H abstraction, Mo((CH3)3CN)2(N(CH3)2)2(ads) → Mo((CH3)3CN)2(CH3NCH2)(N(CH3)2)(ads) + H(ads), on Mo(110) with 24.0 B atoms/nm² preadsorbed, 1.75 nm² cell by optB88-vdW//rev-vdW-DF2 (remark: the same calculation in rev-vdW-DF2 missed its lab check on clean surfaces' barriers; the search may have missed a lower arrangement of the layer; the clean surface's cell may differ in width) => change in transition-state energy from the clean surface, with both energies relative to the gas 0.79 eV
reaction Ir(C2H4)2(Cp)* + O* → Ir(cyclo[CCHCHCHCH])(C2H4)2* + OH* on Ir(111) precovered with 7.4 O per nm², 1.61 nm² cell by rev-vdW-DF2 (remark: this method missed its lab check on clean surfaces' barriers; the clean surface was searched harder than the layer; the clean surface's cell may differ in width) => change in transition-state energy from the clean surface, with both energies relative to the gas 0.52 eV